Computed values

α-cristobalite SiO2(101) with 4.9 single silanols per nm², reaction O-InMe(dmp)* + O3 → O-In(dmp)(OOOMe)* (oxidant's insertion; following O-H* + InMe2(dmp) → O-InMe(dmp)* + CH4; the grafted In is bonded to one O of the surface; dmp = 3-dimethylaminopropyl), 1.63 nm² cell
functional: rev-vdW-DF2//r2SCAN+rVV10
remark: not checked against measurements; an electron probably moves on adsorption; the surface has already gained unpaired spins
adsorption energy before reaction, E(adsorbed) − E(separated): -0.39 eV

Ge(100)-(2×1), with one OH and one H on each dimer, and every OH on the same side of the row, reaction O-H* + ZrCp(NMe2)3 → O-Zr(C5H5)(NMe2)2* + HNMe2 (first ligand exchange), 1.28 nm² cell
functional: HSE06-D3(BJ)//r2SCAN+rVV10
remark: not checked against measurements
adsorption energy before reaction, E(adsorbed) − E(separated): -1.10 eV
overall reaction energy, from separated reactants to separated products: -1.67 eV
reaction energy at the most stable site found, from separated reactants to separated products: -1.78 eV
energy of the adsorbed products relative to the separated reactants, before desorption: -2.32 eV
energy required to desorb the gaseous product: 0.65 eV

(10-10) face of beta-Si₃N₄ carrying 4.5 NH₂ and 4.5 NH groups per square nanometer, etch step (*N)2SiF2 + HCl(g) → (*N)SiClF2 + *NH (HCl breaking the Si-N back bond; once the site has reacted with 1 HF), 1.32 nm² supercell
functional: RPBE//r2SCAN+rVV10
remark: not checked against measurements; a proton is already shared or passed in the adsorbed state
E_ads = E(surface + reactant) − E(surface) − E(reactant): -0.69 eV

(111) surface of silicon with every outermost atom terminated by a single hydrogen atom, etch step (*Si)3SiI + I2(g) → (*Si)2SiI2 + *SiI (I2 breaking the Si-Si back bond), 1.15 nm² supercell
functional: HSE06-D3(BJ)//r2SCAN+rVV10
remark: not checked against measurements
E_ads = E(surface + reactant) − E(surface) − E(reactant): -0.49 eV

hydroxylated α-Al₂O₃(0001), with 15.3 bridging OH per nm², reaction O-H* + TiF4 → O-TiF3* + HF (first ligand exchange), 1.37 nm² surface cell
functional: HSE06-D3(BJ)//r2SCAN+rVV10
remark: not checked against measurements
E(pre-reaction complex) − E(surface) − E(gas-phase reactant): -1.20 eV
energy of the separated products relative to the separated reactants: -1.08 eV
reaction energy ΔE_r before product desorption, referenced to the separated reactants: -1.85 eV
ΔE_des (gaseous product): 0.77 eV